{"formula": "tetragonal SrAg2Te2", "sg": "I4/mmm", "xc": "r2SCAN+D3(BJ)", "calculated energy gap [eV]": 0.90}
{"formula": "orthorhombic CdPbPSb", "sg": "I212121", "case": "fixed CdPbAsSb cell", "xc": "GGA-PBEsol", "calculated energy gap [eV]": 0.00}
{"formula": "Nb", "sg": "Im-3m", "xc": "DFT-LDA", "near-Fermi-level density of states (DOS, window half-width ≈ 0.2 eV) [states/eV per atom]": 1.505, "mean Fermi velocity ⟨v_F⟩ [10⁵ m/s]": 5.699}
{"formula": "ZrTi7N4", "sg": "Amm2", "case": "+2.4% uniaxial strain along [100], other dimensions held", "xc": "r²SCAN", "mean NN distance [angstrom]": 2.090, "shortest bond length from N to its first coordination sphere [angstrom]": 2.044, "longest N–neighbour distance in the first coordination sphere [angstrom]": 2.231}
{"formula": "tetragonal Ge2Pb3ZnO6", "sg": "P4mm", "xc": "rVV10", "cell volume per atom [Å3/atom]": 17.7}
{"formula": "La2Al3LuO9", "sg": "P3m1", "xc": "BEEF-vdW", "calculated direct band gap [eV]": 2.823}
{"formula": "tetragonal Cr7Al", "sg": "I4/mmm", "xc": "r²SCAN", "remark": "doubtful: the cells may be in different spin or electronic states, so their differences needn't come from the stated change", "bulk modulus [GPa]": 248}
{"formula": "orthorhombic Rb8AgAuBr6", "sg": "Immm", "case": "fixed Cs8AgAuBr6 cell", "xc": "GGA-PBEsol", "CBM effective mass [mₑ]": 0.59}